Calculated properties

one adsorbed Cl atom on an Ag(111) substrate by PBEsol (remark: not checked against measurements) → ΔE<sub>ads</sub> from the free atom (negative = exothermic) -3.235 eV
clean ruthenium (0001) surface, reaction Hf(NO3)4 → HfN4O12* (with its ring open) at a full inhibitor layer of butanethiol (bound by BuSH → C4H9S* + ½ H2; 5.7 per nm²), cell footprint 1.57 nm² by r²SCAN+rVV10 (remark: an unconfirmed saddle; the inhibitors move aside, over an unknown barrier) → reacting N–O bond distance at the saddle point 1.69 angstrom, reacting N–Ru bond distance at the saddle point 2.79 angstrom, reacting O–Ru bond distance at the saddle point 3.31 angstrom